formula; space group; case; functional; remark; result
ScGaAlInO6; R3; Zr_Sc, sublattice concentration 1/4; r2SCAN; -; "length of lattice vector a 5.195 Å; c-axis length 13.51 Å; average nearest-neighbor distance at the 6-coordinate dopant site 2.130 Å; change in cell volume per atom 1.196 %"
Mo4S3Se5; P3m1; P substituting for Se (site 5 of 5), 6.67% P; r2SCAN+D3(BJ); -; "length of lattice vector a 3.255 Å; c-axis length 25.11 Å; average nearest-neighbor distance at the 3-coordinate dopant site 2.418 Å; change in cell volume per atom -1.261 %"
HfTi3O8; Cmmm; neutral O vacancy (site 3 of 3), 24-atom cell, from the pure elements; SevenNet-0 (machine-learned potential); -; ΔEf 4.23 eV
Nb6AlSb; Pm-3; Pb_Al, 25% Pb-doped; PBEsol; -; "length of lattice vector a 5.214 Å; average nearest-neighbor distance at the 12-coordinate dopant site 2.985 Å; change in cell volume per atom 1.250 %"
YScTaNbO8; C2; -; SevenNet-0 (machine-learned potential); -; "S-wave velocity of the polycrystalline material 3.019 km s⁻¹; Debye temperature ΘD from the average sound velocity 439.9 K"
InGaPAs; R3m; (11-20)-oriented surface, film thickness 4.1 Å; PBEsol; -; ionization potential 5.29 eV
Y2ScInN4; I-4m2; -; PBEsol; -; "length of lattice vector a 4.740 Å; c-axis length 9.373 Å"
ordered Hf0.25Zr0.75O2; I-42m; neutral F_i, 24-atom simulation cell; HSE06@PBE; doubtful; theoretical largest energy gap near the Fermi level 3.091 eV
Mg2PbO4; Fd-3m; -; MACE-MPA-0 (machine-learned potential); -; formation enthalpy -2.09 eV atom⁻¹
TiSiC2; P3m1; In_Si (site 2 of 3), sublattice concentration 1/9; PBEsol; -; "length of lattice vector a 3.220 Å; c-axis length 15.85 Å; average nearest-neighbor distance at the 4-coordinate dopant site 2.195 Å; change in cell volume per atom 2.382 %"
ordered NbAs0.5P0.5; Imm2; (010)-oriented surface, film thickness 15.3 Å; LDA; doubtful: it includes the strain energy of another functional's geometry; surface energy 2.85 J/m^2
HfNb3N4; Pm-3m; -; PBEsol; doubtful: the cell and its end members may not have kept one structure; mixing energy relative to HfN and NbN in the Fm-3m structure 4.374 meV/atom